* BaSrMnS3 (Pnma): r2SCAN+rVV10 shifted to the HSE06 gap zero-frequency electronic refractive index 2.23, ε$_{∞}$ 4.98, optical constant n at 589 nm 2.34, zero-frequency electronic birefringence Δn(0) 0.017, refractive-index anisotropy at 589 nm 0.027, Abbe no. 14
* Cs$_{2}$Ga$_{6}$Ge$_{3}$Te$_{14}$ (P$\bar{3}$m1): hybrid DFT (HSE06) calculated minimum vertical gap between the valence and conduction bands 1.24 eV, calculated E$_{g}$ (with SOC) 0.98 eV, calculated smallest direct gap including spin–orbit coupling (SOC) 1.18 eV